DFT results

Compound  Space group  System  Theory  Remark  Result
MnIn2TeO8(100)  Cmmm  9.9 Å film  r2SCAN+rVV10  -  calculated band gap 0.00 eV
α-tantalum hemicarbide  P-3m1  indium-on-tantalum substitution, 1 in 18  DFT (r2SCAN)  -  density of states within about 0.4 eV of the Fermi level 0.266 states/eV per atom
CuSbSe  P2_13  manganese-on-copper substitution, 25% Mn  BEEF-vdW  -  density of states within about 0.4 eV of the Fermi level 0.451 states/eV per atom; spin polarisation near the Fermi level -24.76 %; net spin moment of the cell 2.144 μB; largest spin moment on one atom 2.315 μB
Sc4Y5Mg  P4/mmm  -  DFT (PBEsol)  -  density of states within about 0.2 eV of the Fermi level 1.631 states/eV per atom; shear modulus (Hill average) 21.00 GPa; Young's modulus (Hill average) 54.60 GPa; elastic constant C11 79.45 GPa; elastic constant C12 17.47 GPa; elastic constant C13 40.98 GPa
Ni2Se3  R-3c  (0001) surface, 10.4 Å film  DFT (r2SCAN)  -  work function 5.20 eV
In6NP3As2  Pm  Pb substituting for In (site 2 of 6), 1 in 12  DFT (LDA)  -  calculated gap between filled and empty levels 0.000 eV
RhRuTaGe(100)  I-4m2  4.0 Å film  PET-OMat-S (machine-learned potential)  -  surface energy 2.02 J/m2
Ti3Te4(110)  C2/m  3.6 Å film  hybrid DFT (HSE06)  doubtful  calculated smallest direct gap 0.437 eV
K2NaPb2Cl8  P-1  -  PET-MAD-S 1.6 (machine-learned potential)  -  shear modulus (Hill average) 5.84 GPa; Young's modulus (Hill average) 14.27 GPa; highest zone-centre vibration of the computed cell 199.6 cm⁻¹; energy of mixing from K3Pb2Cl8 and Na3Pb2Cl8 in the P-1 structure -1.761 meV/atom; Poisson's ratio (Hill average) 0.222; longitudinal speed of sound in a polycrystal 2.420 km/s
Sr2CuGaO3S  P4/nmm  (100) surface, 3.8 Å film  DFT (r2SCAN)  -  mean distance to the nearest neighbour 2.107 Å; distance between the film's outermost nuclei 4.865 Å; shortest distance between two atoms 1.836 Å
Zr3O  P6322  H substituting for O, 1 in 6  vdW-DF2  -  density of states within about 0.4 eV of the Fermi level 0.794 states/eV per atom
La3PSe2  P-3m1  neutral nitrogen interstitial, 24-atom cell, from the pure elements  DFT (PBEsol)  doubtful  formation energy -0.68 eV